First-principles data

With HSE06, we obtain for a neutral vacancy on the O sublattice (site 1 of 4) in ScInGe2O7 (C2, no. 5) (33-site supercell) a theoretical largest spacing between adjacent energy levels near the Fermi level of 3.527 eV and a theoretical gap between the highest occupied and lowest unoccupied levels of 3.527 eV.
With PBEsol, we obtain for a (001)-oriented SrZnF4 surface (I41/a, no. 88) (slab thickness = 5.8 Å) an electron affinity χ of 2.88 eV.